r2SCAN run on Al3Sc (space group Pm-3m), W migration by the vacancy mechanism, on Al's site, paired with a vacancy of Al, rich limits set by the pure elements or spontaneous vacancies, ignoring other compounds (remark: this method missed its lab check; diffusion in real samples may be far faster) finished: activation energy of diffusion with equilibrium vacancies, Al-rich = 3.71 eV, activation energy of diffusion with equilibrium vacancies, Sc-rich = 3.05 eV